First-principles data

rev-vdW-DF2 predicts that Hf substituting for W in free-standing monolayer 2H-WS2 has a most stable charge with Fermi level in mid gap of -1 e.

HSE gives free-standing 2H-MoTe2 monolayer with an adsorbed K atom (remark: a charge is only barely stable) a most stable charge with Fermi level in mid gap of 1 e, a highest stable charge of 1 e and a lowest stable charge of -1 e.

r²SCAN+rVV10 gives Ge on S's site in free-standing monolayer 1T-HfS2 (remark: a further charge may be stable) a most stable charge with Fermi level in mid gap of 2 e.

dielectric-dependent range-separated hybrid r²SCAN predicts that substitutional N at the Se site in a freestanding 2H-WSe2 monolayer under a tensile biaxial strain of 4% has a most stable charge with Fermi level in mid gap of 0.00 e, a highest stable charge of 1 e and a lowest stable charge of -1 e.

HSE predicts that C on B's site beside C on N's site in free-standing monolayer h-BN has a most stable charge with Fermi level in mid gap of 0.00 e and an only stable charge of 0.00 e.

HSE gives free-standing 2H-MoS2 monolayer with an Mo interstitial inside the layer a most stable charge with Fermi level in mid gap of 0.00 e, a highest stable charge of 1 e and a lowest stable charge of 0.00 e.

dielectric-dependent range-separated hybrid r²SCAN gives CN on Se's site in free-standing monolayer 2H-MoSe2 a most stable charge with Fermi level in mid gap of 0.00 e, a highest stable charge of 1 e and a lowest stable charge of -1 e.

dielectric-dependent range-separated hybrid r²SCAN gives O_S in free-standing puckered monolayer SnS a most stable charge with Fermi level in mid gap of 0.00 e and an only stable charge of 0.00 e.

r²SCAN+rVV10 gives a vacancy on an outer site of S in free-standing monolayer TiS3 a most stable charge with Fermi level in mid gap of 0.00 e.

r²SCAN+rVV10 predicts that the vanadium substitutional V_Hf in free-standing ML 1T-HfSe2 has a most stable charge with Fermi level in mid gap of -1 e.

r²SCAN+rVV10 predicts that a vacancy of As beside a vacancy of As in free-standing monolayer arsenene (buckled honeycomb) has a most stable charge with Fermi level in mid gap of 0.00 e.

dielectric-dependent range-separated hybrid r²SCAN gives an adatom of Ge on free-standing puckered monolayer GeS a most stable charge with Fermi level in mid gap of 0.00 e, a highest stable charge of 2 e and a lowest stable charge of -2 e.